Ca2MgAsP (Cmc2_1, orthorhombic) | r²SCAN shifted to the HSE06 gap | refractive index n_a at 589 nm: 3.09 | refractive index at 589 nm for light polarized along b: 3.08 | n (E ∥ c, λ = 589 nm): 3.07
Sr6N2Po3 (I4/mmm, tetragonal) | r²SCAN+rVV10 shifted to the HSE06 gap | n_o(589 nm): 2.70 | n (E ∥ c, λ = 589 nm): 2.77